DFT results

Within HSE06, a Si dangling bond (backed by three N) near the interface of Si3N4 on GaN(1-100) (5.0 Å into the amorphous Si3N4 from interface 2) (remark: one site in one model; shallow levels aren't counted) is found to have a stable charge across the gap of GaN of 1 e.
oxygen vacancy near the Al₂O₃/GaN(0001) interface (2.7 Å into the amorphous Al2O3 from interface 1, the Ga face, (0001), of GaN against Al2O3) was studied in HSE06 (remark: one site in one model; shallow levels aren't counted; includes a wider rearrangement of the stack; a lower structure may be missing), where its stable charge across the gap of GaN equals 2 e.
interstitial H near the Al₂SiO₅/GaN(0001) interface (5.0 Å into the amorphous Al2SiO5 from interface 1, the Ga face, (0001), of GaN against Al2SiO5, bonded to 1 O at charge +1, bonded to 1 Si at charge -1) was studied in HSE06 (remark: one site in one model; shallow levels aren't counted), where its stable charge across the gap of GaN equals 1 e.